Simulation summary

Within GGA-PBE, a neutral missing Se atom in α-copper indium selenide (32-site supercell, all Δμ = 0 relative to the elemental phases) is found to have a defect formation energy of 1.9 eV.
A neutral missing O atom in cubic BaMoO3 (40-site supercell, all Δμ = 0 relative to the elemental phases) was studied in r²SCAN (remark: doubtful: the cell's symmetry or starting geometry may have kept it from a lower structure), where its defect formation energy equals 6.2 eV.
A neutral missing Ge atom (site 1 of 5) in rhombohedral Sn2Ge5Si (space group R3m) (32-site supercell, all Δμ = 0 relative to the elemental phases) was studied in SevenNet-0 (machine-learned potential), where its defect formation energy equals -0.2 eV.
A neutral missing N atom (next to 3 In and 3 Sc) in monoclinic Sc3In2N5 (space group C2/m) (30-site supercell, all Δμ = 0 relative to the elemental phases) was studied in MACE-MPA-0 (machine-learned potential), where its defect formation energy equals 2.0 eV.